Simulation summary

According to DFT (r2SCAN), monoclinic KCu2(SeO4)2(OH)2 (C2/m, no. 12) has an electron effective mass mn* (density of states) of 9.9 m_e, a NC (300 K) of 7.8e+20 per cm³, an energy separation to the next conduction band of the same spin of 0.40 eV, a valence-band hole effective mass of 6.3 m_e, a hole density-of-states effective mass of 10 m_e and an effective density of states in the valence band at 300 K of 8.3e+20 per cm³. According to r2SCAN+U, orthorhombic LiCuFeO4 (Imma, no. 74) has an electron effective mass mn* (density of states) of 7.5 m_e, a NC (300 K) of 5.1e+20 per cm³, an energy separation to the next conduction band of the same spin of 0.00 eV, a valence-band hole effective mass of 3.4 m_e, a hole density-of-states effective mass of 6.2 m_e and an effective density of states in the valence band at 300 K of 3.9e+20 per cm³. According to r2SCAN+rVV10, monoclinic KTbSiS4 (P21, no. 4) has an electron effective mass mn* (density of states) of 2.1 m_e, a NC (300 K) of 7.7e+19 per cm³, an energy distance from the lowest conduction band to the next of 0.45 eV, a valence-band hole effective mass of 1.4 m_e, a hole density-of-states effective mass of 4.1 m_e and an effective density of states in the valence band at 300 K of 2.1e+20 per cm³. According to r2SCAN+U, MnTa3(PO4)6 (P1) has an electron effective mass mn* (density of states) of 5.0 m_e, a NC (300 K) of 2.8e+20 per cm³, an energy separation to the next conduction band of the same spin of 1.66 eV, an energy offset to the CBM of the other spin channel of 1.74 eV, a valence-band hole effective mass of 7.8 m_e and a hole density-of-states effective mass of 7.3 m_e. According to DFT (r2SCAN), triclinic Sr4Nb3O10(PO4) (P1, no. 1) has an electron effective mass mn* (density of states) of 5.2 m_e, a NC (300 K) of 2.9e+20 per cm³, an energy distance from the lowest conduction band to the next of 0.33 eV, a valence-band hole effective mass of 2.6 m_e, a hole density-of-states effective mass of 6.5 m_e and an effective density of states in the valence band at 300 K of 4.1e+20 per cm³. At the r2SCAN+rVV10 level, trigonal Zr3TeCl7 (P3m1, no. 156) shows an electron effective mass mn* (density of states) of 6.8 m_e, a NC (300 K) of 4.4e+20 per cm³, an energy separation to the next conduction band of the same spin of 0.26 eV, a valence-band hole effective mass of 8.4 m_e, a hole density-of-states effective mass of 7.8 m_e and an effective density of states in the valence band at 300 K of 5.4e+20 per cm³. At the r2SCAN+rVV10 level, Cs3NaIn2Br6 (C2/m) shows an electron effective mass mn* (density of states) of 0.65 m_e, a NC (300 K) of 1.3e+19 per cm³, an energy distance from the lowest conduction band to the next of 1.07 eV, a valence-band hole effective mass of 2.7 m_e, a hole density-of-states effective mass of 4.1 m_e and an effective density of states in the valence band at 300 K of 2.1e+20 per cm³. At the r2SCAN+U level, orthorhombic Y2MnSbO7 (Imma, no. 74) shows an electron effective mass mn* (density of states) of 0.73 m_e, a NC (300 K) of 1.6e+19 per cm³, an energy separation to the next conduction band of the same spin of 1.51 eV, an energy offset to the CBM of the other spin channel of 1.89 eV, a valence-band hole effective mass of 2.1 m_e and a hole density-of-states effective mass of 2.8 m_e. At the r2SCAN+rVV10 level, rhombohedral Hg2SnBr2 (R-3m, no. 166) shows an electron effective mass mn* (density of states) of 0.29 m_e, a NC (300 K) of 3.9e+18 per cm³, an energy distance from the lowest conduction band to the next of 1.48 eV, a valence-band hole effective mass of 0.42 m_e, a hole density-of-states effective mass of 0.53 m_e and an effective density of states in the valence band at 300 K of 9.5e+18 per cm³. According to DFT (r2SCAN), Rb2AlHF4 (P4/mmm) has an electron effective mass mn* (density of states) of 1.2 m_e, a NC (300 K) of 3.4e+19 per cm³, an energy distance from the lowest conduction band to the next of 2.20 eV, a valence-band hole effective mass of 6.9 m_e, a hole density-of-states effective mass of 11 m_e and an effective density of states in the valence band at 300 K of 9.6e+20 per cm³. At the r2SCAN+U level, Lu2MgFeO6 (P-1) shows an electron effective mass mn* (density of states) of 6.9 m_e, a NC (300 K) of 4.6e+20 per cm³, an energy separation to the next conduction band of the same spin of 1.14 eV, a valence-band hole effective mass of 6.0 m_e, a hole density-of-states effective mass of 11 m_e and an effective density of states in the valence band at 300 K of 8.6e+20 per cm³. At the r2SCAN+rVV10 level, monoclinic C8H8O14P2Sn4 (P21/c, no. 14) shows an electron effective mass mn* (density of states) of 14 m_e, a NC (300 K) of 1.3e+21 per cm³, an energy distance from the lowest conduction band to the next of 0.00 eV, a valence-band hole effective mass of 2.6 m_e, a hole density-of-states effective mass of 5.3 m_e and an effective density of states in the valence band at 300 K of 3.1e+20 per cm³.